DFT results

hexagonal MgNi2Al in #194 by DFT-HSE06 => density of states within about 0.2 eV of the Fermi level 0.340 states/eV per atom
B11 TiCu, +2.4% biaxial strain in the (100) plane by WC => density of states within about 0.2 eV of the Fermi level 0.633 states/eV per atom, mean Fermi velocity 3.823 10⁵ m/s
tetragonal SrPtGe3 in #107 by BEEF-vdW => density of states within about 0.2 eV of the Fermi level 0.354 states/eV per atom
B2 ZnMn in #221, on the lattice of TaMn by vdW-DF => density of states within about 0.2 eV of the Fermi level 0.779 states/eV per atom, mean Fermi velocity 3.391 10⁵ m/s, spin polarisation near the Fermi level -36.13 %, largest spin moment on one atom 3.335 μB [observed: unstrained Mn0.50Zn0.50 (alloy, β1, CsCl type, Pm-3m): ordered moment = 3.4 μB (for Mn, canted, total Mn moment, neutron diffraction)]
hexagonal ZrV2C in #194 by DFT-HSE06 => density of states within about 0.2 eV of the Fermi level 0.809 states/eV per atom
tetragonal Hf4CoAl in #97 by rVV10 => density of states within about 0.2 eV of the Fermi level 1.005 states/eV per atom
orthorhombic Sc2Pd2Zn in #71, on the lattice of Sc2Ni2Zn by DFT-r2SCAN => density of states within about 0.2 eV of the Fermi level 0.573 states/eV per atom, Drude plasma energy (mean over directions) 4.565 eV, resistivity times mean free path, ρλ (mean over directions) 11.99 10⁻¹⁶ Ω m²
rhombohedral CaIrGe2 in #166, on the lattice of SrIrGe2 by WC => density of states within about 0.2 eV of the Fermi level 0.629 states/eV per atom, mean Fermi velocity 4.038 10⁵ m/s